First-principles data

- Pt$_{4}$GeSi$_{3}$ (Pm), biaxial ε$_{∥}$ = +0.5%, (010) plane: PET-OMat-S (machine-learned potential) V/N 15.8 Å^3/atom